Computed values

At the transition-state theory on r²SCAN+rVV10 level, the reaction Ru(chd)(CO)2* + H2 → Ru(chd)(CO)2(H2) (which leaves the surface) on hydroxylated monoclinic ZrO2(-111), with 4.5 bridging OH per nm², carrying the product of Ru(chd)(CO)3 → Ru(chd)(CO)2* + CO (1.33 nm² supercell, gas pressure 10 Pa) (remark: not checked against measurements) shows a Arrhenius activation energy of the reaction from the adsorbed state (250 °C) of 0.76 eV, a log10 of the prefactor of the reaction from the adsorbed state in s⁻¹ (250 °C) of 12.4, a log10 of the rate constant of the reaction from the adsorbed state in s⁻¹ (250 °C) of 5.1, a log10 of the reverse rate constant in s⁻¹ (250 °C) of 9.7, a Arrhenius activation energy of desorption of the gaseous product (250 °C) of 0.61 eV and a log10 of the prefactor of desorption of the gaseous product in s⁻¹ (250 °C) of 17.7.
At the transition-state theory on rev-vdW-DF2//r²SCAN+rVV10 level, the reaction Si-H* + Ru(tmm)(CO)3 → Si-Ru(CO)3(tmm·H)* (Ru(tmm)(CO)3 = tricarbonyl(trimethylenemethane)ruthenium) at a full inhibitor layer of butanethiol (bound by BuSH + NH2* → C4H9S* + NH3; 3.4 per nm²), less one molecule per cell, on Si(100)-(2×1), with one NH2 and one H on each dimer, and every NH2 on the same side of the row (1.18 nm² cell, gas at 10 Pa) (remark: not checked against measurements; its electronic state is in doubt; with estimated vibrations) shows a Arrhenius activation energy of the reaction from the adsorbed state (250 °C) of 1.61 eV, a log10 of the rate constant of the reaction from the adsorbed state in s⁻¹ (250 °C) of -3.2, a log10 of the reverse rate constant in s⁻¹ (250 °C) of 1.9 and a log10 of the forward rate per site in s⁻¹, ignoring the reverse reaction (250 °C) of -12.4.
At the transition-state theory on optB88-vdW//r²SCAN+rVV10 level, the reaction Ru(tmm)(CO)3 → C7H5O3Ru* + H* (by C-H scission; Ru(tmm)(CO)3 = tricarbonyl(trimethylenemethane)ruthenium) at a full inhibitor layer of aniline (bound by aniline → C6H6N* + ½ H2; 2.7 per nm²), less one molecule per cell, on bare (110) face of tungsten (1.48 nm² supercell, gas pressure 10 Pa) (remark: not checked against measurements; with estimated vibrations) shows a Arrhenius activation energy of the reaction from the adsorbed state (250 °C) of 0.51 eV, a log10 of the rate constant of the reaction from the adsorbed state in s⁻¹ (250 °C) of 8.2, a log10 of the reverse rate constant in s⁻¹ (250 °C) of 5.8 and a log10 of the reaction probability per collision (250 °C) of 0.0.
At the transition-state theory on optB88-vdW//r²SCAN+rVV10 level, the reaction [C4H9S]* + GaCl3 → Cl* + [C4H9S]GaCl2 at a full inhibitor layer of butanethiol (bound by BuSH → C4H9S* + ½ H2; 5.6 per nm²) on bare (100) face of TiN (1.78 nm² supercell, gas pressure 10 Pa) (remark: not checked against measurements; from a constrained structure, not a true saddle; the reference layer relaxed to a lower form; the top may be a constrained point on the way into the layer; with estimated vibrations) shows a Arrhenius activation energy of the reaction from the adsorbed state (250 °C) of 1.50 eV, a log10 of the rate constant of the reaction from the adsorbed state in s⁻¹ (250 °C) of -2.4 and a log10 of the reaction probability per collision (250 °C) of -15.2.
According to transition-state theory on r²SCAN+rVV10, the reaction Hf(NMe2)4 → HfC8H24N4(H)* (in which the surface's O-H bond parts, with what it took from the surface in brackets; Hf(NMe2)4 = tetrakis(dimethylamido)hafnium) at a full inhibitor layer of butyl(dimethylamino)dimethylsilane (bound by SiMe2(nBu)(NMe2) + H* → SiC6H15* + C2H7N; 2.5 per nm²) on a-HfO2 (6.7 OH/nm²) (1.19 nm² supercell, gas pressure 10 Pa) (remark: not checked against measurements; one patch of a glass that a learned potential made; with estimated vibrations) has a Arrhenius activation energy of the reaction from the adsorbed state (250 °C) of 1.32 eV, a log10 of the prefactor of the reaction from the adsorbed state in s⁻¹ (250 °C) of 9.9, a log10 of the rate constant of the reaction from the adsorbed state in s⁻¹ (250 °C) of -2.8 and a log10 of the forward rate per site in s⁻¹, ignoring the reverse reaction (250 °C) of -11.9.
At the transition-state theory on rev-vdW-DF2//r²SCAN+rVV10 level, the reaction Mo(CO)2(NO)* + H2 → Mo(CO)(NO)(H2)* + CO on amorphous SiO2 with 4.1 OH per nm², carrying the product of O-H* + Mo(MeCp)(CO)2(NO) → O-Mo(CO)2(NO)* + MeCpH (1.45 nm² supercell, gas pressure 10 Pa) (remark: not checked against measurements; one patch of a glass that a learned potential made; the saddle may be that of another motion; the slab has a lower form) shows a Arrhenius activation energy of the reaction from the adsorbed state (250 °C) of 1.63 eV, a log10 of the rate constant of the reaction from the adsorbed state in s⁻¹ (250 °C) of -2.5, a log10 of the reverse rate constant in s⁻¹ (250 °C) of 11.3 and a log10 of the reaction probability per collision (250 °C) of -16.0.
According to transition-state theory on optB88-vdW//r²SCAN+rVV10, the reaction C4H3S* + H2O → thiophene + OH* at a full inhibitor layer of thiophene (bound by thiophene → C4H3S* + ½ H2; 4.7 per nm²) on bare (111) face of copper (1.48 nm² supercell, gas pressure 10 Pa) (remark: r2SCAN+rVV10 missed its lab check on layers' densities and losses; a higher saddle may lie on the way; includes a rearrangement of the surface; other bonds change too; the reference surface relaxed to a lower form; the surface rearranged as it relaxed) has a Arrhenius activation energy of the reaction from the adsorbed state (250 °C) of 0.80 eV and a log10 of the rate constant of the reaction from the adsorbed state in s⁻¹ (250 °C) of 3.4.
At the transition-state theory on HSE06-D3(BJ)//r²SCAN+rVV10 level, the reaction N-H* + Cu(dmap)2 → N-Cu(dmap)* + Hdmap (Cu(dmap)2 = bis(1-dimethylamino-2-propoxo)copper) on amorphous Si3N4 with 4.3×10¹⁴ cm⁻² NH2 and 4.3×10¹⁴ cm⁻² NH (2.33 nm² supercell, gas pressure 10 Pa) (remark: r2SCAN+rVV10 missed its lab check on sticking probabilities; its edge-sharing tetrahedra may be unusually reactive; one patch of a glass that a learned potential made; the slab has a lower form) shows a Arrhenius activation energy of the reaction from the adsorbed state (250 °C) of 0.66 eV, a log10 of the rate constant of the reaction from the adsorbed state in s⁻¹ (250 °C) of 5.4, a log10 of the reverse rate constant in s⁻¹ (250 °C) of 10.8 and a log10 of the reaction probability per collision (250 °C) of -0.4.
According to transition-state theory on r²SCAN+rVV10, the reaction Ru(EtCp)2 → Ru(EtCp)* + EtCp* (Ru(EtCp)2 = bis(ethylcyclopentadienyl)ruthenium) at a full inhibitor layer of aniline (bound by aniline → C6H6N* + H*; 2.7 per nm²), less one molecule per cell, on bare NiSi(010) surface, indexed in Pnma with b as the shortest axis (1.13 nm² supercell, gas pressure 10 Pa) (remark: not checked against measurements; crowded by its periodic images; from a constrained structure, not a true saddle; the slab has a lower form; with estimated vibrations) has a Arrhenius activation energy of the reaction from the adsorbed state (250 °C) of 1.03 eV, a log10 of the prefactor of the reaction from the adsorbed state in s⁻¹ (250 °C) of 13.0 and a log10 of the rate constant of the reaction from the adsorbed state in s⁻¹ (250 °C) of 3.1.
According to transition-state theory on optB88-vdW//r²SCAN+rVV10, the reaction Ta(NtBu)(NMe2)3 → C10H26N4Ta* + H* (by C-H scission; Ta(NtBu)(NMe2)3 = (tert-butylimido)tris(dimethylamido)tantalum) at a full inhibitor layer of butanethiol (bound by BuSH → C4H9S* + ½ H2; 5.9 per nm²) on bare (110) face of molybdenum (1.54 nm² supercell, gas pressure 10 Pa) (remark: not checked against measurements; from a constrained structure, not a true saddle; the inhibitors move aside, over an unknown barrier; with estimated vibrations) has a Arrhenius activation energy of the reaction from the adsorbed state (250 °C) of 6.63 eV, a log10 of the rate constant of the reaction from the adsorbed state in s⁻¹ (250 °C) of -54.2 and a log10 of the reaction probability per collision (250 °C) of -66.9.
According to transition-state theory on r²SCAN+rVV10, the reaction Ru(EtCp)2 → C14H17Ru* + H* (by C-H scission; Ru(EtCp)2 = bis(ethylcyclopentadienyl)ruthenium) at a full inhibitor layer of (dimethylamino)dimethyl(octyl)silane (bound by SiMe2(nOct)(NMe2) → SiC12H28N* + ½ H2; 1.9 per nm²), less one molecule per cell, on bare (0001) face of ruthenium (1.57 nm² supercell, gas pressure 10 Pa) (remark: not checked against measurements; the reference layer relaxed to a lower form; with estimated vibrations) has a Arrhenius activation energy of the reaction from the adsorbed state (250 °C) of 0.70 eV, a log10 of the prefactor of the reaction from the adsorbed state in s⁻¹ (250 °C) of 12.8, a log10 of the rate constant of the reaction from the adsorbed state in s⁻¹ (250 °C) of 6.1, a log10 of the reverse rate constant in s⁻¹ (250 °C) of 5.2 and a log10 of the reaction probability per collision (250 °C) of -0.3.
At the transition-state theory on HSE06-D3(BJ)//r²SCAN+rVV10 level, the reaction O-[C6H12BO2]* + MoO2Cl2 → O-MoO2Cl* + [C6H12BO2]Cl at a full inhibitor layer of pinacolborane (bound by HBpin + H* → BC6H12O2* + H2; 2.7 per nm²) on a-Al2O3 (7.2 OH/nm²) (1.11 nm² supercell, gas pressure 10 Pa) (remark: not checked against measurements; an unconfirmed saddle; one patch of a glass that a learned potential made; the slab has a lower form; with estimated vibrations) shows a Arrhenius activation energy of the reaction from the adsorbed state (400 °C) of 0.87 eV, a log10 of the rate constant of the reaction from the adsorbed state in s⁻¹ (400 °C) of 5.0, a log10 of the reverse rate constant in s⁻¹ (400 °C) of 10.7 and a log10 of the reaction probability per collision (400 °C) of -7.1.